DFT results

Q: What does r2SCAN+SOC give for the (100) surface of MnP-type IrSi in Pnma (13.9 Å film)?
A: The calculated band gap E_g is 0.00 eV.

Task: estimate the RPBE result for monoclinic Sc2AlN3(010) surface in C2/c (9.3 Å film).
Answer: calculated band gap E_g 0.83 eV

In experiments on HfSiO4 (amorphous), the band gap is 6.0 eV.
Task: estimate the DFT-PBE result for cubic HfSiO4 in F-43m.
Answer: calculated band gap E_g 4.70 eV

Experimentally, GaN (F-43m) has a band gap of 3.3 eV (zincblende, low temperature).
Task: estimate the DFT-HSE06 result for cubic GaN.
Answer: calculated band gap E_g 2.79 eV

Q: What does GFN1-xTB (tight binding) give for Si8Ge7C in Pm?
A: The calculated band gap E_g is 0.00 eV.

Q: What does DFT-HSE06 give for a sheet of AlN?
A: The calculated band gap E_g is 4.06 eV.

Task: estimate the DFT-PBE result for orthorhombic Nb6AsP5(010) surface in Imm2 (15.1 Å film).
Answer: calculated band gap E_g 0.00 eV

Q: What does DFT-PBEsol give for cubic FeIr3(111) surface in Pm-3m (6.5 Å film) (remark: doubtful)?
A: The calculated band gap E_g is 0.00 eV.